First-principles data

1. lithium copper phosphide (Li2CuP) in P63/mmc, hexagonal: PBE compression modulus 61 GPa